| Compound | Symmetry | System | Method | ΔH_f [eV atom⁻¹] |
|---|---|---|---|---|
| N2 O7 Pt1 | P-1 | - | HSE06+D3 | -0.2 |
| Nb1 Ni3 Se5 | P21/m | spin-restricted | r²SCAN+rVV10 | -0.5 |